Computed values

Q: What does PBEsol give for BaSrTe₂(110) in P4/mmm, tetragonal (d_slab = 17.0 Å)?
A: The CBM depth below vacuum is 2.82 eV.

Q: What does HSE06+D3(BJ) give for an atomically thin sheet of SbSe₂ in P-3m1, trigonal (2-layer)?
A: The vacuum work function is 5.45 eV.

Q: What does LDA give for the neutral C interstitial (Cᵢ) in Pd₃AgZn in C2/m, monoclinic (supercell size: 30 atoms)?
A: The D(E) averaged from about 0.4 eV below to about 0.4 eV above EF is 0.424 states/eV per atom.

Task: estimate the HSE06 result for a neutral H vacancy (V_H) (site 1 of 3) in KH₃O₂ in P2₁/c, monoclinic (relative to the pure elements, supercell of 24 atoms).
Answer: defect formation energy 3.13 eV

Q: What does r2SCAN give for Ti incorporated on the Zr sublattice (Ti_Zr) in ZrPd₃Ge₂ in Pmc2₁, orthorhombic (1 out of 4)?
A: The length of lattice vector a is 3.681 Å, the unit-cell parameter b is 7.870 Å, the unit-cell parameter c is 6.729 Å, the avg. dopant–NN distance (13 neighbors) is 2.944 Å and the relative change in volume per atom is -1.399 %.

Task: estimate the mBEEF result for L12 Fe₃Al.
Answer: computed energy band gap 0.00 eV
Experimentally, Fe3Al (Fm-3m) has a band gap of 0 eV (metallic, no gap).

Task: estimate the LDA result for a neutral In vacancy (V_In) (next to 4 P) in In₂Ga₃P₄As in Cm, monoclinic (relative to the pure elements, supercell of 30 atoms) (remark: doubtful: it includes the strain energy of another functional's geometry).
Answer: defect formation energy 4.02 eV

Q: What does HSEsol give for Sr₂CaMoN₄ in Pmn2₁, orthorhombic?
A: The computed maximum bandgap in the neighbourhood of the Fermi energy is 3.045 eV and the computed HOMO-LUMO gap is 3.045 eV.

Q: What does LDA give for ZrTiTe₃(010) in P2₁/m, monoclinic (d_slab = 9.5 Å)?
A: The D(E) averaged from about 0.2 eV below to about 0.2 eV above EF is 0.596 states/eV per atom.

Q: What does r²SCAN+SOC give for Mg incorporated on the Pt sublattice (Mg_Pt) (next to 2 Cu and 10 Pt) in Pt₇Cu in Fm-3m, cubic (1 out of 28)?
A: The D(E) averaged from about 0.4 eV below to about 0.4 eV above EF is 0.989 states/eV per atom.

Task: estimate the HSE06 result for a neutral Al vacancy (V_Al) (site 1 of 4) in Ni₂CuAl₄ in R3m, rhombohedral (supercell size: 28 atoms).
Answer: D(E) averaged from about 0.4 eV below to about 0.4 eV above EF 0.343 states/eV per atom

Q: What does r2SCAN give for a sheet of Lu2SnCl2 in P-3m1 (2 layers)?
A: The vacuum work function is 3.47 eV.